DFT results

Mo4SSe3Te4 in P1
functional: HSE06 hybrid DFT
calculated largest gap near EF: 0.901 eV
calculated energy gap between occupied and unoccupied states: 0.901 eV

Y4FeGa12 in Im-3m, No. 229, neutral Ga-site vacancy (5-fold site), supercell of 34 atoms
functional: DFT (PBEsol)
remark: doubtful
total magnetization of the cell: 3.185 μ_B

Hf2TaAu in P4/mmm, (110) surface, 11.8 Å film
functional: r2SCAN meta-GGA
mean distance to the closest neighbouring atom: 2.865 angstrom
distance between the top and bottom atomic planes of the slab: 9.391 angstrom
shortest nearest-neighbor distance: 2.751 angstrom

La26As13Te12Br in R3, No. 146
functional: r2SCAN meta-GGA
lattice constant a: 15.76 angstrom
length of lattice vector c: 23.29 angstrom

Ta6WC7(100) in C2/m, No. 12, 9.8 Å thick film
functional: DFT (PBEsol)
WF: 3.90 eV

CaPS3 in P2_1/c, No. 14, S-site Te (site 3 of 3), 1 in every 24 substituted
functional: HSE06 hybrid DFT
lattice constant a: 6.619 angstrom
lattice parameter b: 7.384 angstrom
length of lattice vector c: 11.20 angstrom
mean separation between the doped site and its nearest neighbour (NN): 2.399 angstrom
volumetric strain based on volume per atom: 1.859 %

In7As6Sb in P1, No. 1
functional: r2SCAN meta-GGA
lattice constant a: 4.363 angstrom
lattice parameter b: 9.761 angstrom
length of lattice vector c: 10.70 angstrom

In6AsP5 in P31m, No. 157
functional: HSE06 hybrid DFT
remark: doubtful: it includes the strain energy of another functional's geometry
enthalpy of mixing ΔH_mix from the P63mc end members InP and InAs: 1.700 meV atom⁻¹

Ti3WRu2 in P4/mmm, No. 123
functional: DFT (PBEsol)
remark: without LO-TO splitting
highest-frequency Γ mode without LO–TO splitting: 349 1/cm

AuAlS2(110) in P2/c, No. 13, 15.7 Å thick film
functional: HSE06 hybrid DFT
γ_surf: 0.57 J m⁻²

Cd3ZnS4 in R3m, (11-20) surface, 10.1 Å film
functional: BEEF-vdW
remark: doubtful: it includes the strain energy of another functional's geometry
γ_surf: 0.39 J m⁻²

Sn5Se4(010) in P2_1/c, No. 14, 5.7 Å thick film
functional: DFT (PBEsol)
calculated band gap: 0.00 eV

Sc4Rh3Cu in P4/mmm, (110) surface, 11.2 Å film
functional: HSE06 hybrid DFT
calculated band gap: 0.00 eV

SrPdAgSi2(100) in I-4m2, No. 119, 4.3 Å thick film
functional: DFT (PBEsol)
WF: 3.47 eV

Si5GeC2Sn2 in Cm, No. 8
functional: MACE-MPA-0 (machine-learned potential)
GH: 37.77 GPa
Hill-averaged Young's modulus: 98.80 GPa
maximum phonon frequency at Γ (simulation cell): 628.2 1/cm
enthalpy of mixing ΔH_mix from the Cm end members Si5Ge3Sn2 and Si5C3Sn2: 36.27 meV atom⁻¹
Hill-averaged Poisson ratio: 0.308
Vickers hardness HV from an empirical formula: 5.703 GPa

rh-indium sesquioxide, In-site Cu, 1 in every 12 substituted
functional: r2SCAN meta-GGA
total magnetization of the cell: 2 μ_B
highest spin moment of any atom: 0.998 μ_B

MgSc5 in P-6m2
functional: r²SCAN+rVV10
electronic DOS in a window of about ±0.4 eV centered on the Fermi energy: 1.582 states/eV per atom

Ni10Ag2ZnSb3 in Pmm2, No. 25, near configuration
functional: BEEF-vdW
electronic DOS in a window of about ±0.4 eV centered on the Fermi energy: 0.781 states/eV per atom

Zn2Mo3O8 in P6_3mc, No. 186
functional: HSE06 hybrid DFT
remark: doubtful: this method may have relaxed the cell to another structure than the given one
ΔHf: -1.78 eV atom⁻¹

RbTl2ClBr2 in Cm, No. 8
functional: DFT (PBEsol)
ΔHf: -1.24 eV atom⁻¹

AlB2-type niobium diboride in P6/mmm, No. 191
functional: DFT-LDA
electronic DOS in a window of about ±0.4 eV centered on the Fermi energy: 0.347 states/eV per atom

CaLa2Te3 in P-3m1, No. 164
functional: r2SCAN meta-GGA
lattice constant a: 4.562 angstrom
length of lattice vector c: 11.23 angstrom
ρ: 5.751 g/cc
mean distance to the closest neighbouring atom: 3.189 angstrom
shortest nearest-neighbor distance: 3.188 angstrom

LaO3 in Cmcm, No. 63
functional: r2SCAN meta-GGA
electronic DOS in a window of about ±0.2 eV centered on the Fermi energy: 0.158 states/eV per atom

Sr2TiAlO6 in Fm-3m, Ba substituting for Sr, 1 in 8
functional: r2SCAN meta-GGA
energy of substitution: 0.58 eV

ZrNi2Si, thin film exposing the (10-10) face, ca. 10 Å thick, in the ordered crystal's own setting, outermost Ni sites occupied by Pt
functional: r2SCAN meta-GGA
electronic DOS in a window of about ±0.2 eV centered on the Fermi energy: 0.632 states/eV per atom

LiMnPO5 in P-1, No. 2, P-site Ge, 1 in every 4 substituted
functional: r2SCAN meta-GGA
remark: doubtful
calculated largest gap near EF: 1.244 eV

MgYAuCu in F-43m, No. 216
functional: DFT (PBEsol)
bulk modulus K: 87 GPa

Sc4Cu3AgO8 in R-3m, No. 166
functional: MACE-MPA-0 (machine-learned potential)
GH: 39.18 GPa
Hill-averaged Young's modulus: 106.9 GPa
elastic modulus C11: 196.6 GPa
elastic modulus C12: 72.39 GPa
elastic modulus C13: 88.17 GPa
elastic modulus C33: 319.9 GPa

LaBrI2 in Cmcm
functional: MACE-MPA-0+D3(BJ) (machine-learned potential)
bulk modulus K: 15 GPa

PtCoGe in P3m1, No. 156
functional: DFT (PBEsol)
electronic DOS in a window of about ±0.4 eV centered on the Fermi energy: 0.747 states/eV per atom
spin polarization P close to the Fermi level: -7.77 %
highest spin moment of any atom: 0.247 μ_B

Sr2IrN2 in I4/mmm, No. 139
functional: PET-MAD-S 1.6 (machine-learned potential)
elastic modulus C44: 23.15 GPa
Hill-averaged Poisson ratio: 0.292
isotropic aggregate VP: 4.179 km/s
S-wave velocity of the polycrystalline material: 2.264 km/s
ΘD (elastic): 280.6 K

Ag7Cu2 in C2/m, (100) surface, 13.0 Å film
functional: BEEF-vdW
remark: doubtful: it includes the strain energy of another functional's geometry
γ_surf: 1.04 J m⁻²